We ran r²SCAN on an In atom (with a share of the trapped electrons; neighbours O at 2.11, 2.14, 2.16 and 2.16 Å; nearest metal In at 2.80 Å; 5.32 Å from the defect) at interstitial H (charge -1; as a hydroxyl; nearest metals Ga at 2.4 Å, Ga at 2.6 Å, Zn at 2.6 Å, In at 2.7 Å and In at 2.8 Å) in amorphous indium gallium zinc oxide with an atomic ratio of In:Ga:Zn = 5:1:3 (remark: not checked against measurements; a learned potential made the glass; it may ionize in a larger cell; metals trap two of the electrons, and in HSE06 such forms are almost never as stable as charge +1; includes a lasting rearrangement of the glass; without the cell's charged background, about 0.2 eV higher per unit of positive charge; with the core hole its sign may differ) and found that its initial-state In 1s binding-energy shift (relative to its element's mean in the defect-free film) is 0.08 eV and its initial-state In 1s binding-energy shift (relative to the same atom without the defect) is -0.39 eV.
We ran r²SCAN on an In atom (bonded to 5 O; to 6 O without the defect; 3.53 Å from the defect) at interstitial H (charge +1; as a hydroxyl; nearest metals Zn at 2.5 Å, In at 2.6 Å, Ga at 2.9 Å, Zn at 2.9 Å and Zn at 3.1 Å) in InGaZnO$_4$ quenched into the amorphous state at 3 K ps⁻¹ (remark: not checked against measurements; a learned potential made the glass; includes a lasting rearrangement of the glass; without the cell's charged background, about 0.2 eV higher per unit of positive charge; with the core hole its sign may differ) and found that its initial-state In 1s binding-energy shift (relative to its element's mean in the defect-free film) is 0.14 eV and its initial-state In 1s binding-energy shift (relative to the same atom without the defect) is 0.04 eV.
We ran r²SCAN on an In atom (bonded to 6 O; to 5 O without the defect; 2.75 Å from the defect) at interstitial H (charge -1; as a hydroxyl; nearest metals Zn at 2.5 Å, In at 2.7 Å, In at 2.7 Å, In at 2.9 Å and Ga at 3.1 Å) in amorphous In-Ga-Zn oxide (In:Ga:Zn = 4:2:3) (remark: not checked against measurements; a learned potential made the glass; it may ionize in a larger cell; metals trap two of the electrons, and in HSE06 such forms are almost never as stable as charge +1; without the cell's charged background, about 0.2 eV higher per unit of positive charge; with the core hole its sign may differ) and found that its initial-state In 1s binding-energy shift (relative to its element's mean in the defect-free film) is 0.38 eV and its initial-state In 1s binding-energy shift (relative to the same atom without the defect) is -0.25 eV.
When an In atom (bonded to 5 O; 3.86 Å from the defect) at interstitial H (charge +1; as a hydroxyl; nearest metals Zn at 2.3 Å, Ga at 2.4 Å, Ga at 2.7 Å, Zn at 2.8 Å and Zn at 3.2 Å) in amorphous indium gallium zinc oxide with an atomic ratio of In:Ga:Zn = 1:1:4 is calculated with r²SCAN (remark: not checked against measurements; a learned potential made the glass; includes a lasting rearrangement of the glass; without the cell's charged background, about 0.2 eV higher per unit of positive charge; with the core hole its sign may differ), the initial-state In 1s binding-energy shift (relative to its element's mean in the defect-free film) is 0.16 eV and the initial-state In 1s binding-energy shift (relative to the same atom without the defect) is 0.02 eV.
When an In atom (with a share of the trapped electrons; neighbours O at 2.23, 2.34, 2.36 and 2.60 Å; nearest metal In at 3.09 Å; 1.5 Å from the defect) at an O vacancy holding one H (charge -1; as H on metal; the missing O was bonded to 3 In; nearest metals In at 1.5 Å, In at 2.2 Å, Ga at 2.5 Å, In at 2.7 Å and In at 3.5 Å) in amorphous In-Ga-Zn oxide (In:Ga:Zn = 3:1:2) is calculated with r²SCAN (remark: not checked against measurements; a learned potential made the glass; it may ionize in a larger cell; metals trap two of the electrons, and in HSE06 such forms are almost never as stable as charge +1; includes a lasting rearrangement of the glass; without the cell's charged background, about 0.2 eV higher per unit of positive charge; with the core hole its sign may differ), the initial-state In 1s binding-energy shift (relative to its element's mean in the defect-free film) is 0.53 eV and the initial-state In 1s binding-energy shift (relative to the same atom without the defect) is 0.61 eV.
We ran r²SCAN on an In atom (bonded to 6 O; 3.38 Å from the defect) at an O vacancy holding two H (charge 0; as two H on metals; the missing O was bonded to 2 In and 2 Zn; nearest metals In at 2.1 Å, Zn at 2.2 Å, Zn at 2.3 Å, In at 2.3 Å and Zn at 3.3 Å) in amorphous ternary oxide containing indium and zinc in a mole ratio of 2 to 1 (remark: not checked against measurements; a learned potential made the glass; with the core hole its sign may differ) and found that its initial-state In 1s binding-energy shift (relative to its element's mean in the defect-free film) is 0.16 eV and its initial-state In 1s binding-energy shift (relative to the same atom without the defect) is 0.24 eV.
We ran r²SCAN on an In atom (bonded to 6 O; 2.73 Å from the defect) at interstitial H (charge -1; as a hydroxyl; nearest metals Zn at 2.4 Å, Zn at 2.6 Å, In at 2.7 Å, In at 2.7 Å and Zn at 2.8 Å) in amorphous indium gallium zinc oxide with an atomic ratio of In:Ga:Zn = 2:1:3 (remark: not checked against measurements; a learned potential made the glass; it may ionize in a larger cell; metals trap two of the electrons, and in HSE06 such forms are almost never as stable as charge +1; includes a lasting rearrangement of the glass; without the cell's charged background, about 0.2 eV higher per unit of positive charge; with the core hole its sign may differ) and found that its initial-state In 1s binding-energy shift (relative to its element's mean in the defect-free film) is -0.29 eV and its initial-state In 1s binding-energy shift (relative to the same atom without the defect) is -0.05 eV.
When an In atom (bonded to 5 O; to 4 O without the defect; 3.37 Å from the defect) at interstitial H (charge -1; as H on metal; nearest metals In at 1.8 Å, In at 1.9 Å, Ga at 3.1 Å, In at 3.2 Å and In at 3.4 Å) in amorphous In-Ga oxide (In:Ga = 3:1) is calculated with r²SCAN (remark: not checked against measurements; a learned potential made the glass; usually not the lowest form at this charge; includes a lasting rearrangement of the glass; without the cell's charged background, about 0.2 eV higher per unit of positive charge; with the core hole its sign may differ), the initial-state In 1s binding-energy shift (relative to its element's mean in the defect-free film) is 0.32 eV and the initial-state In 1s binding-energy shift (relative to the same atom without the defect) is -0.22 eV.
We ran r²SCAN on an In atom (neighbours O at 2.13, 2.15, 2.18, 2.18 and 2.36 Å; H at 1.94 Å; nearest metal In at 3.28 Å; 1.94 Å from the defect) at an O vacancy holding one H (charge +1; as H on metal; the missing O was bonded to 4 In; nearest metals In at 2.0 Å, In at 2.1 Å, In at 2.4 Å, In at 2.4 Å and In at 3.7 Å) in a-In$_2$O$_3$ (remark: not checked against measurements; a learned potential made the glass; without the cell's charged background, about 0.2 eV higher per unit of positive charge; with the core hole its sign may differ) and found that its initial-state In 1s binding-energy shift (relative to its element's mean in the defect-free film) is 0.30 eV and its initial-state In 1s binding-energy shift (relative to the same atom without the defect) is 0.28 eV.
When an In atom (neighbours O at 2.05, 2.06 and 2.21 Å; H at 1.73 Å; nearest metal Ga at 3.05 Å; 1.73 Å from the defect) at interstitial H (charge -1; as H on metal; nearest metals In at 1.7 Å, Zn at 1.9 Å, Ga at 2.3 Å, Ga at 2.9 Å and In at 3.3 Å) in amorphous indium gallium zinc oxide with an atomic ratio of In:Ga:Zn = 1:3:2 is calculated with r²SCAN (remark: not checked against measurements; a learned potential made the glass; usually not the lowest form at this charge; without the cell's charged background, about 0.2 eV higher per unit of positive charge; with the core hole its sign may differ), the initial-state In 1s binding-energy shift (relative to its element's mean in the defect-free film) is 0.47 eV and the initial-state In 1s binding-energy shift (relative to the same atom without the defect) is 0.15 eV.
We ran r²SCAN on an In atom (bonded to 6 O; 2.81 Å from the defect) at interstitial H (charge -1; as a hydroxyl; nearest metals In at 2.3 Å, In at 2.7 Å, Zn at 2.8 Å, In at 2.8 Å and Zn at 3.0 Å) in amorphous In-Zn oxide (In:Zn = 1:1) (remark: not checked against measurements; a learned potential made the glass; it may ionize in a larger cell; metals trap two of the electrons, and in HSE06 such forms are almost never as stable as charge +1; includes a lasting rearrangement of the glass; without the cell's charged background, about 0.2 eV higher per unit of positive charge; with the core hole its sign may differ) and found that its initial-state In 1s binding-energy shift (relative to its element's mean in the defect-free film) is 0.03 eV and its initial-state In 1s binding-energy shift (relative to the same atom without the defect) is 0.14 eV.
When an In atom (with a share of the trapped electrons; neighbours O at 2.05, 2.12 and 2.16 Å; nearest metal Ga at 2.69 Å; 1.92 Å from the defect) at an O vacancy (charge 0; the missing O was bonded to 1 In, 1 Ga and 1 Zn; nearest metals Ga at 1.5 Å, In at 1.9 Å, Zn at 2.5 Å, Ga at 3.4 Å and Zn at 3.5 Å) in amorphous indium gallium zinc oxide with an atomic ratio of In:Ga:Zn = 2:1:1 is calculated with r²SCAN (remark: not checked against measurements; a learned potential made the glass; with the core hole its sign may differ), the initial-state In 1s binding-energy shift (relative to its element's mean in the defect-free film) is 0.14 eV and the initial-state In 1s binding-energy shift (relative to the same atom without the defect) is 0.37 eV.
We ran r²SCAN on an In atom (bonded to 5 O; to 6 O without the defect; 2.02 Å from the defect) at an O vacancy (charge +2; the missing O was bonded to 2 In, 1 Ga and 1 Zn; nearest metals In at 2.0 Å, Zn at 2.2 Å, Ga at 2.3 Å, In at 2.7 Å and Zn at 3.3 Å) in amorphous In-Ga-Zn oxide (In:Ga:Zn = 1:3:6) (remark: not checked against measurements; a learned potential made the glass; includes a lasting rearrangement of the glass; without the cell's charged background, about 0.2 eV higher per unit of positive charge; with the core hole its sign may differ) and found that its initial-state In 1s binding-energy shift (relative to its element's mean in the defect-free film) is 0.44 eV and its initial-state In 1s binding-energy shift (relative to the same atom without the defect) is 0.00 eV.
When an In atom (bonded to 5 O; 3.88 Å from the defect) at interstitial H (charge -1; as H on metal; nearest metals In at 1.9 Å, In at 2.3 Å, In at 2.9 Å, Ga at 3.1 Å and Ga at 3.4 Å) in amorphous indium gallium zinc oxide with an atomic ratio of In:Ga:Zn = 10:1:1 is calculated with r²SCAN (remark: not checked against measurements; a learned potential made the glass; usually not the lowest form at this charge; without the cell's charged background, about 0.2 eV higher per unit of positive charge; with the core hole its sign may differ), the initial-state In 1s binding-energy shift (relative to its element's mean in the defect-free film) is 0.47 eV and the initial-state In 1s binding-energy shift (relative to the same atom without the defect) is 0.03 eV.
When an In atom (bonded to 6 O; 2.85 Å from the defect) at interstitial H (charge -1; as H on metal; nearest metals Zn at 1.6 Å, In at 1.9 Å, Ga at 2.8 Å, In at 2.9 Å and In at 2.9 Å) in amorphous indium gallium zinc oxide with an atomic ratio of In:Ga:Zn = 1:2:1 is calculated with r²SCAN (remark: not checked against measurements; a learned potential made the glass; usually not the lowest form at this charge; without the cell's charged background, about 0.2 eV higher per unit of positive charge; with the core hole its sign may differ), the initial-state In 1s binding-energy shift (relative to its element's mean in the defect-free film) is -0.50 eV and the initial-state In 1s binding-energy shift (relative to the same atom without the defect) is -0.24 eV.
When an In atom (bonded to 5 O; 2.76 Å from the defect) at an O vacancy holding two H (charge 0; as two H on metals; the missing O was bonded to 1 In and 3 Ga; nearest metals Ga at 2.1 Å, Ga at 2.1 Å, In at 2.3 Å, Ga at 2.8 Å and In at 3.5 Å) in amorphous In-Ga oxide (In:Ga = 1:5) is calculated with r²SCAN (remark: not checked against measurements; a learned potential made the glass; with the core hole its sign may differ), the initial-state In 1s binding-energy shift (relative to its element's mean in the defect-free film) is 0.35 eV and the initial-state In 1s binding-energy shift (relative to the same atom without the defect) is -0.07 eV.